DFT results

Formula  Functional  Remark  Distance to the nearest S atom (at the easiest hop's saddle) [Å]  Height above the clean surface's outermost atom (at the easiest hop's saddle) [Å]  Bader charge (at the easiest hop's saddle) [e]  Magnitude of its Hirshfeld spin moment (at the easiest hop's saddle) [μB]
single Ti atom adsorbed on monolayer 1T-ZrS₂  r²SCAN+rVV10  may depend on the cell and k-mesh  2.34  1.14  1.25  1.96